Simulation summary

According to r2SCAN+SOC, HfTi$_{2}$Zn [I4/mmm] has a heat of formation of -0.1 eV atom⁻¹. According to MACE-MPA-0 (machine-learned potential), CaGe [Cmcm] ((001) biaxial strain, ε = -1.5%) (remark: without LO-TO splitting) has a top zone-centre optical mode of 223 cm^-1. At the DFT-HSE06 level, NbVW$_{2}$ [F$\bar{4}$3m] (remark: without LO-TO splitting) shows a top zone-centre optical mode of 282 cm^-1. At the TM level, Ge$_{4}$SSe$_{3}$Te$_{4}$ [Cm] (remark: doubtful: it includes the strain energy of another functional's geometry) shows a heat of formation of 0.0 eV atom⁻¹. According to DFT-PBEsol, LiN$_{2}$Ta [I$\bar{4}$2d] has a lowest q = 0 optical phonon frequency ν$_{opt}$ (minus sign if imaginary) of 174.4 cm^-1, a relative permittivity ε$_{r}$ (electronic contribution, averaged over directions) of 6.291, a zero-frequency electronic refractive index (directional average) of 2.508 and a birefringence n$_{∥}$ − n$_{⊥}$ relative to the optic axis of 0.279. According to GAM, PbS$_{4}$Sr$_{3}$ [Pmmm] (using the Sr$_{3}$PbSe$_{4}$ cell parameters) has a calculated E$_{gap}$ of 2.5 eV. At the PET-OMat-S (machine-learned potential) level, MgS$_{2}$SeZn$_{2}$ [Imm2] shows a bulk modulus B$_{0}$ of 59 GPa. At the HSEsol level, Rb2MgCdF6 [Fm-3m] (+0.75% biaxial strain in the (001) plane) shows a calculated E$_{gap}$ of 7.1 eV.